DFT results

| crystal | space group | functional | result |
|---|---|---|---|
| HfZr2Ni3PdAs4 | #6 | r2SCAN meta-GGA | Pd 4d electron count per atom (filled states) 9.1; mean energy of the filled palladium 4d states measured from the Fermi level -4.02 eV; As 4s electron count per atom (filled states) 1.5; mean energy of the filled arsenic 4s states measured from the Fermi level -12.24 eV; As 4p electron count per atom (filled states) 3.8; mean energy of the filled arsenic 4p states measured from the Fermi level -4.39 eV |
| Rh2PdSb | #139 | r2SCAN meta-GGA | Sb 5p electron count per atom (filled states) 3.1; mean energy of the filled antimony 5p states measured from the Fermi level -4.89 eV |
| KLiBaBr4 | #11 | r2SCAN+rVV10 | K 3p electron count per atom (filled states) 6.0; centre of gravity of the occupied K 3p states with respect to the top of the valence band -12.13 eV; Ba 5p electron count per atom (filled states) 6.0; centre of gravity of the occupied Ba 5p states with respect to the top of the valence band -11.47 eV; Br 4p electron count per atom (filled states) 5.8; centre of gravity of the occupied Br 4p states with respect to the top of the valence band -1.28 eV |
| CeVOTe2 | #12 | r2SCAN meta-GGA | Ce 5d electron count per atom (filled states) 1.6; mean energy of the filled cerium 5d states measured from the Fermi level -4.19 eV; Ce 4f electron count per atom (filled states) 1.2; mean energy of the filled cerium 4f states measured from the Fermi level -0.65 eV; V 3d electron count per atom (filled states) 3.7; mean energy of the filled vanadium 3d states measured from the Fermi level -1.32 eV |
| KYTiO4 | #57 | r2SCAN meta-GGA | O 2p electron count per atom (filled states) 5.0; centre of gravity of the occupied O 2p states with respect to the top of the valence band -1.86 eV |
| ordered Sr0.5Ca0.5Mg0.5Zn0.5 | #216 | r2SCAN meta-GGA | Zn 3d electron count per atom (filled states) 10; mean energy of the filled zinc 3d states measured from the Fermi level -7.00 eV |
| Hf6Ni7Ga16 | #225 | r2SCAN meta-GGA | Ga 4p electron count per atom (filled states) 2.3; mean energy of the filled gallium 4p states measured from the Fermi level -4.30 eV |
| Ce2HfVN5 | #36 | r2SCAN meta-GGA | Ce 5d electron count per atom (filled states) 1.6; mean energy of the filled cerium 5d states measured from the Fermi level -3.81 eV; Ce 4f electron count per atom (filled states) 1.0; mean energy of the filled cerium 4f states measured from the Fermi level -1.32 eV; Hf 5d electron count per atom (filled states) 2.0; mean energy of the filled hafnium 5d states measured from the Fermi level -3.96 eV |